Computed values

Fe3Ni12Ge [P4/mmm], (114) surface by r²SCAN => γ_surf 2.12 J/m²